Crystal	Case	Method	Remark	Energy relative to AbbA BcB stacking [meV per unit cell]	d_int (distance between the layers' facing atomic planes) [angstrom]	Electrostatic potential of the top vacuum region relative to the bottom one [mV]
a parallel bilayer of H-WTe2 on GaS with its upper layer shifted 1/6 of the cell's long diagonal from AbbA AbA stacking	sites lettered from the bottom, anions in capitals, strained to a common lattice, AbbA BcB is at 1/3	r2SCAN+rVV10	not checked against measurements	36.59	3.780	-19.7